First-principles data

[DFT-LDA] Heusler TiRu2Al in Fm-3m: density of electronic states g(E) within roughly 0.2 eV on either side of the Fermi level = 0.876 states/eV per atom, mean magnitude of the group velocity on the Fermi surface = 3.405 10⁵ m/s